Simulation summary

| compound | symmetry | system | functional | remark | result |
|---|---|---|---|---|---|
| Rb$_{2}$AgNiF$_{6}$ (110) surface | Fm$\bar{3}$m | 11.9 Å thick film | PBEsol+DMFT | - | calculated E$_{g}$ 0.00 eV |
| PtGaGe | F$\bar{4}$3m | neutral point defect V$_{Ga}$, 24 atoms per supercell, pure elements as reference | LDA | doubtful: it includes the strain energy of another functional's geometry | E$_{form}$ 1.82 eV |
| Na$_{2}$CdBr$_{3}$Cl | Amm2 | - | GGA-PBEsol | - | mass per unit volume 3.666 g/cm³; average distance from each atom to its closest neighbor 2.743 Å; a 4.043 Å; lattice parameter b 11.39 Å; lattice parameter c 8.526 Å; Br–neighbour distance averaged over the 4 closest atoms 2.886 Å |
| Sc$_{8}$P$_{3}$Te$_{3}$S | R$\bar{3}$m | neutral point defect V$_{Sc}$ (5-fold site), 30 atoms per supercell, pure elements as reference | HSE | doubtful: it includes the strain energy of another functional's geometry | E$_{form}$ 2.07 eV |
| MgSe2 | C2/m | (001) surface, 9.7 Å film | HISS+SOC | - | ionization energy 6.62 eV |
| ordered Hf$_{0.5}$Ti$_{0.5}$SeTe | P3m1 | point defect As$_{Te}$ (site 1 of 4), 1 in every 12 substituted | SCAN+rVV10 | doubtful: it includes the strain energy of another functional's geometry | substitution energy 0.61 eV |
| Ti2VMoC4 | R3m | (11-20) surface, 7.5 Å film | HSE | doubtful: it includes the strain energy of another functional's geometry | specific surface energy 3.24 J/m² |
| PbGe5Se6 | P-62m | - | r2SCAN+rVV10 | - | average DOS within approximately ±0.4 eV of the Fermi level 0.157 states/eV per atom |
| Hf$_{2}$TaSe$_{3}$Te$_{3}$ | Cm | 2D sheet, 2-layer stack | r2SCAN+D3(BJ) | - | average DOS within approximately ±0.2 eV of the Fermi level 0.361 states/eV per atom |
| Hf$_{3}$SiN | Cmcm | - | r2SCAN+SOC | - | calculated E$_{g}$ 0.00 eV |
| Cs2CuAuCl6 | I4/mmm | (100) surface, 3.6 Å film | r²SCAN | - | calculated E$_{g}$ 0.41 eV |
| Ti$_{2}$CSb (10$\bar{1}$0) surface | P6$_{3}$/mmc | 11.1 Å thick film | r²SCAN | - | E$_{vac}$ − E$_{F}$ 3.37 eV |